## MoNi4 in I4/m
RPA@r2SCAN results
E_form: -0.02 eV/atom

## BaCoBi2 in Cmcm
optPBE-vdW results
remark: doubtful: it includes the strain energy of another functional's geometry
E_form: -0.34 eV/atom

## Cs2HgSnS4 in C2
MACE-MPA-0 (machine-learned potential) results
E_form: -0.74 eV/atom

## NaTaF6 in R-3m
HSE06 results
E_form: -3.20 eV/atom